compound & space group & case & method & remark & specific surface energy [J/m2] & experimental value \\
\hline
ZrHfCN & P3m1 & (11-20)-oriented surface, thickness t = 9.6 Å & SevenNet-l3i5 (machine-learned potential) & - & 2.21 & - \\
hcp aluminium & P63/mmc & (0001)-oriented surface, thickness t = 11.7 Å & WC & - & 0.86 & Al (Fm-3m): mean surface energy = 0.98 J/m² (crystal-vapor) \\
KCsSe & F-43m & (110)-oriented surface, thickness t = 5.7 Å & WC & doubtful: it includes the strain energy of another functional's geometry & 0.16 & - \\
LiPdAgIn & F-43m & (110) surface, 4.5 Å film & MACE-MPA-0 (machine-learned potential) & - & 0.78 & - \\
half-Heusler PtTiGe & F-43m & (110)-oriented surface, thickness t = 10.5 Å & optB88-vdW & doubtful: it includes the strain energy of another functional's geometry & 2.08 & - \\
molybdenum monophosphide & P-6m2 & (11-20)-oriented surface, thickness t = 4.8 Å & PET-OMat-S (machine-learned potential) & - & 2.16 & - \\
indium pyrosilicate & C2/m & (110)-oriented surface, thickness t = 15.7 Å & DFT-PBE & - & 0.78 & - \\
CoAg2Cu & C2/m & (010) surface, 8.0 Å film & SevenNet-0 (machine-learned potential) & - & 1.03 & - \\
PbAl2CaSi & P3m1 & (11-20)-oriented surface, thickness t = 4.3 Å & DFT-PBEsol & doubtful: it includes the strain energy of another functional's geometry & 0.67 & - \\
hcp elemental iron & - & (10-10)-oriented surface, thickness t = 8.5 Å & EAM (force field) & doubtful: this method may have relaxed the cell to another structure than the given one & 1.14 & Fe (phase not stated): mean surface energy = 1.95 J/m² (solid-vapor surface) \\
LaSi2TaO8 & I-4m2 & (100)-oriented surface, thickness t = 6.9 Å & MACE-MPA-0 (machine-learned potential) & - & 0.48 & - \\
Al2CuNiPt & P3m1 & (11-20)-oriented surface, thickness t = 8.1 Å & SevenNet-0 (machine-learned potential) & - & 1.28 & - \\
covellite copper(II) sulphide & - & (0001)-oriented surface, thickness t = 13.7 Å & BLYP & - & 0.46 & - \\
alpha-quartz silicon(IV) oxide & - & (0001)-oriented surface, thickness t = 9.1 Å & DFT-PBE & doubtful: it includes the strain energy of another functional's geometry & 2.23 & SiO2 (quartz, P3121): mean surface energy = 0.78 J/m² (powder) \\
AlInPAs & P3m1 & (11-20)-oriented surface, thickness t = 8.2 Å & PBE+D3(BJ) & doubtful: it includes the strain energy of another functional's geometry & 0.78 & - \\
Ni2CaSi & P63/mmc & (10-10)-oriented surface, thickness t = 10.3 Å & PET-OMat-S (machine-learned potential) & - & 1.61 & - \\
Sn2Ag & I4/mmm & (110)-oriented surface, thickness t = 4.6 Å & PET-MAD-S 1.6 (machine-learned potential) & - & 0.41 & - \\
Al6NbHf & C2/m & (010)-oriented surface, thickness t = 3.9 Å & PET-MAD-S 1.6 (machine-learned potential) & - & 1.94 & - \\
FeHfSe & F-43m & (110)-oriented surface, thickness t = 10.1 Å & PET-OMAD-S (machine-learned potential) & - & 1.33 & - \\
NiPtFe2 & Pmmm & (110)-oriented surface, thickness t = 6.4 Å & DFT-PBEsol & - & 2.22 & - \\
NbTiN2 & I41/amd & (001)-oriented surface, thickness t = 4.3 Å & MACE-MPA-0 (machine-learned potential) & - & 1.37 & - \\
δ2-molybdenum mononitride & - & (10-10)-oriented surface, thickness t = 7.5 Å & DFT-PBEsol & - & 1.72 & - \\
copper germanium selenide & Cc & (010)-oriented surface, thickness t = 11.8 Å & DFT-PBEsol & - & 0.42 & - \\
gallium orthoniobate & I-4m2 & (100)-oriented surface, thickness t = 5.7 Å & BLYP & doubtful: it includes the strain energy of another functional's geometry & 0.60 & - \\